Computed values

[DFT-r2SCAN] Ag3In3Ga8 (space group Immm): interband ε2 (3 eV) = 9.7, interband ε2 (5 eV) = 2.7
[DFT-r2SCAN] Zn2Cu (space group Cmcm, No. 63) (remark: metallic, and in good metals electrons carry most of the heat): bulk over shear modulus = 2.39, longitudinal sound speed = 4.76 km/s, transverse sound speed = 2.47 km/s, mean sound speed = 2.76 km/s, Debye temperature = 350 K, minimum lattice thermal conductivity = 0.98 W/(m K)
[DFT-r2SCAN] Pt3Ni2La (space group P6/mmm, No. 191) (remark: metallic, and in good metals electrons carry most of the heat): bulk over shear modulus = 2.16, longitudinal sound speed = 4.47 km/s, transverse sound speed = 2.39 km/s, mean sound speed = 2.67 km/s, Debye temperature = 310 K, minimum lattice thermal conductivity = 0.78 W/(m K)
[DFT-r2SCAN] CuZnAuO4 (space group Imma): bulk modulus = 85 GPa